Calculated properties

compound	symmetry	system	functional	remark	mean electron mass [m_e]	measured
CdZnMn4O8	#22	-	DFT (PBEsol)	-	0.92	-
Sc2In2GaN5	#8	under +3% shear between [100] and [010]	DFT (r2SCAN)	-	0.22	-
Mg3P2	#164	-	DFT (PBEsol)	-	0.33	-
CuIn5S4Se4	#35	-	RPBE	doubtful: the gap is so narrow that the bands may be inverted	0.13	-
SiO2	#180	ε_biax = +3% in the (10-10) plane, all other strains zero	DFT (PBE)	-	1.04	SiO2 (amorphous): electron mass = 0.5 m_e (film, tunnelling effective mass, thermally grown thin oxide, Fowler-Nordheim tunnelling)
matlockite PbFCl	-	-	GLLB-SC	-	0.47	-
HfZrTi2O8	#12	ε_biax = +1% in the (100) plane, all other strains zero	LAK	-	1.05	-
Y2Sc2Al3N7	#166	-	DFT (PBE)	-	0.31	-
Mg3N2O8	#14	uniaxial strain ε = -2% along [001]	DFT (PBE)	-	0.51	-
valentinite (Sb2O3)	-	ε_biax = +4.5% in the (001) plane, all other strains zero	DFT (PBEsol)	-	0.57	-
Cs2PdCl6	#225	-	DFT (PBEsol)	-	0.87	-
Zn3InScO6	#160	-	DFT (r2SCAN)	-	0.31	-
Pb2HfSnO6	#38	-	DFT (PBEsol)	-	0.32	-
PbGeF8	C2/m	-	r²SCAN+rVV10	-	0.78	-
Al4PAs3	#38	in the unit cell of Ga4PAs3	PBEsol+SOC	-	0.30	-
Sr3Hf2SnO9	#123	at 5 GPa	LAK	-	0.45	-
PbBr2	-	two-dimensional crystal	DFT-LDA	-	0.29	-
CdPO3	#146	+2.4% [0001] uniaxial strain, lateral dimensions fixed	DFT (PBE)	doubtful	1.56	-
cubic perovskite CsCdF3	-	uniaxial strain ε = +3.6% along [001]	DFT (PBE)	-	0.41	-
Ta2O5	#8	under +4.5% shear between [010] and [001]	DFT (PBEsol)	-	2.72	-
Y3Sc2AlN6	P3m1	-	DFT (r2SCAN)	-	0.27	-
InGaO3 II	-	uniaxial strain ε = +1.5% along [0001]	DFT (PBE)	-	0.16	-
PbNb2O6	#146	biaxially strained by +1.5% in the (0001) plane	DFT (PBE)	doubtful	4.00	-
LiLaV2O7	#119	+3% [110] uniaxial strain, lateral dimensions fixed	PBEsol+U	-	0.52	-
PbSrTi2O6	P4mm	-	DFT (PBEsol)	doubtful	0.63	-
In2Sc4GaN7	Imm2	-	SCAN	-	0.39	-
AgCuCl2	P3m1	-	DFT (PBEsol)	doubtful: the gap is so narrow that the bands may be inverted	0.17	-
Hg2Zn2S3Se	P3m1	-	DFT (PBEsol)	-	0.06	-
β-Si3N4	#176	biaxially strained by -2% in the (0001) plane	GFN1-xTB (tight binding)	-	1.42	Si3N4 (amorphous): electron mass = 0.5 m_e (film, approximate value)
B3NP2	#156	uniaxial strain ε = +1.5% along [11-20]	DFT (PBEsol)	doubtful	0.29	-
SnCdO2	#99	-	DFT (PBE)	-	0.37	-
Zr3Si3N8	#146	in the unit cell of Ge3Si3N8	revPBE	-	0.48	-